{"compound": "dissociative electron capture by gaseous SnCl3(NH2) to form the SnCl3⁻ anion and neutral NH2", "method": "B2GP-PLYP-D3(BJ)//ωB97X-D3(BJ)", "remark": "not checked against measurements", "thermochemical threshold energy at 0 K [eV]": -1.15}
{"compound": "surface step Ti(CH3)F3* + H* ⟶ TiF3* + CH4* on Al3Ti(110) terminated by Al", "method": "harmonic transition-state theory on optB88-vdW//rev-vdW-DF2", "remark": "the same calculation in rev-vdW-DF2 missed its lab check on barriers", "log10 of the forward rate constant in s⁻¹ (200 °C, per site at unit coverages)": 4.0, "log10 of the forward rate constant in s⁻¹ (300 °C, per site at unit coverages)": 5.7, "log10 of the forward rate constant in s⁻¹ (400 °C, per site at unit coverages)": 6.9, "log10 of the backward rate constant in s⁻¹ (300 °C, per site at unit coverages)": 4.3}
{"compound": "AlAu", "space_group": "P2_1/m", "method": "RPBE + Boltzmann transport", "remark": "the same calculation in r2SCAN missed its lab check", "phonon-limited resistivity at 295 K (xx, along a) [μΩ cm]": 18.7, "phonon-limited resistivity at 295 K (yy, along b) [μΩ cm]": 14.7, "phonon-limited resistivity at 295 K (zz) [μΩ cm]": 8.23, "phonon-limited resistivity at 295 K (xz) [μΩ cm]": 0.947, "phonon-limited resistivity at 295 K (averaged over directions) [μΩ cm]": 12.3}
{"compound": "Si-I", "system": "Cd interstitial defect (Cd(i)), M_tot = 0 μ_B at q = +2, M_tot = 1 μ_B at q = +1", "method": "HISS", "remark": "one charge is never the lowest (negative U); such values missed their lab check", "vertical emission energy if radiative (electron capture at charge +2) [eV]": 0.57, "vertical photoionization energy (electron release from charge +1) [eV]": 0.60, "vertical emission energy if radiative (hole capture at charge +1) [eV]": 0.82, "vertical photoionization energy (hole release from charge +2) [eV]": 0.84}
{"compound": "amorphous In-Ga-Zn oxide (In:Ga:Zn = 1:1:4)", "system": "In atom (bonded to 5 O; 3.86 Å from the defect) at interstitial H (charge +1; as a hydroxyl; nearest metals Zn at 2.3 Å, Ga at 2.5 Å, Zn at 2.5 Å, In at 2.6 Å and Zn at 2.9 Å)", "method": "HSE06 on r2SCAN geometries", "remark": "such values missed their lab check, which had only other elements; a learned potential made the glass; includes a lasting rearrangement of the glass", "quadrupole coupling C_Q of ¹¹⁵In [MHz]": 130}
{"compound": "Ta2Te3", "space_group": "C2/m", "system": "r2SCAN-relaxed structure, b < c < a", "method": "r2SCAN + Boltzmann transport with a constant mean free path", "remark": "this method missed its lab check; without dispersion, so weakly bound layers or chains may lie too far apart; so anisotropic that a polycrystal's value can lie far from the mean", "ordinary weak-field Hall coefficient at 295 K (negative if electron-like) (averaged over directions) [×10⁻¹⁰ m³/C]": -12.0}
{"compound": "gas-phase reaction ScCl3 + H2O → ScCl2(OH) + HCl", "method": "ωB97M-V//PBE0-D3(BJ)", "remark": "not checked against measurements", "reaction enthalpy at 298 K [kJ/mol]": 22.7, "Gibbs energy of reaction at 298 K and 1 bar [kJ/mol]": 19, "Gibbs energy of reaction at 500 K and 1 bar [kJ/mol]": 16, "Gibbs energy of reaction at 700 K and 1 bar [kJ/mol]": 12}
{"compound": "α-cristobalite SiO2(101) with 4.9 single silanols per nm²", "system": "reaction O-Mo(NtBu)2(NMe2)* + H → O-Mo(NtBu)2(NMeCH2)* + H2 (hydrogen abstraction by a radical; following O-H* + Mo(NtBu)2(NMe2)2 → O-Mo(NtBu)2(NMe2)* + HNMe2; the grafted Mo is bonded to one O of the surface), 1.63 nm² cell", "method": "ωB97M-V//r2SCAN+rVV10", "remark": "not checked against measurements; no saddle was found", "overall barrier (largest rise from any state to a later one, desorption included) [eV]": 0.15}
{"compound": "gaseous InH3(PMe3)", "system": "name: trihydrido(trimethylphosphine)indium", "method": "r2SCAN-D4//ωB97X-D3(BJ)", "remark": "not checked against measurements; the ion is at best metastable", "anion vertical detachment energy (the anion is in loosely held pieces) [eV]": 1.55}
{"compound": "cubic diamond (C)", "system": "B at a substitutional site complexed with Al at a substitutional site (BC–AlC), lowest-energy configuration for each charge state", "method": "r²SCAN", "relaxation volume (charge -1, Fermi level at the valence band top) [Å³]": 11.6, "relaxation volume (charge -1, Fermi level at the conduction band bottom) [Å³]": 10.8, "slope of the formation energy with tensile biaxial strain in the (001) plane (charge -1, Fermi level at the valence band top) [meV/%]": -584, "slope of the formation energy with tensile strain under uniaxial stress along [110] (charge -1, Fermi level at the valence band top, minimum over orientations) [meV/%]": -329, "slope of the formation energy with tensile strain under uniaxial stress along [110] (charge -1, Fermi level at the valence band top, maximum over orientations) [meV/%]": -248}
{"compound": "amorphous Si3N4 with 4.3 NH2 and 4.3 NH per nm²", "system": "reaction PH2(tBu) → C4H10P* + H* (by P-H scission, with the H going to the surface's N, opening one of the surface's Si-N bonds; PH2(tBu) = (tert-butyl)phosphine), 1.16 nm² cell, gas at 10 Pa", "method": "transition-state theory on r2SCAN+rVV10", "remark": "this method missed its lab check on sticking probabilities; its edge-sharing tetrahedra may be unusually reactive; one patch of a glass that a learned potential made; the slab has a lower form", "Arrhenius activation energy of the reaction from the adsorbed state (250 °C) [eV]": 1.81, "log10 of the prefactor of the reaction from the adsorbed state in s⁻¹ (250 °C)": 11.4, "log10 of the rate constant of the reaction from the adsorbed state in s⁻¹ (250 °C)": -6.1, "log10 of the reverse rate constant in s⁻¹ (250 °C)": 4.0, "log10 of the forward rate per site in s⁻¹, ignoring the reverse reaction (250 °C)": -13.8}
{"compound": "amorphous phase of InGaZnO4 (270 K/ps quench)", "system": "Ga atom (neighbours O at 1.82, 1.82, 1.84 and 1.92 Å; nearest metal In at 3.01 Å; 5.07 Å from the defect) at an O vacancy holding one H (charge 0; as H on metal; the missing O was bonded to 2 In and 2 Zn; nearest metals Zn at 1.9 Å, In at 2.0 Å, In at 2.5 Å, Zn at 2.8 Å and In at 3.5 Å)", "method": "HSE06 on r2SCAN geometries", "remark": "a learned potential made the glass; this form is never the stable one in HSE06", "net s spin on the atom (in its PAW sphere) [electrons]": 0.001, "net p spin on the atom (in its PAW sphere) [electrons]": 0.001, "net d spin on the atom (in its PAW sphere) [electrons]": 0.001}